Computed values

DFT-r2SCAN predicts that CeNpS3 in Pnma, No. 62 has a formation energy of -2.3 eV per atom.

DFT-r2SCAN predicts that Au4InGe in C2/m, No. 12 has an electrons per atom (filled shells, Ge 4s) of 1.6, a band centre from the Fermi level (filled shells, Ge 4s) of -8.61 eV, an electrons per atom (filled shells, Ge 4p) of 2.8 and a band centre from the Fermi level (filled shells, Ge 4p) of -4.08 eV.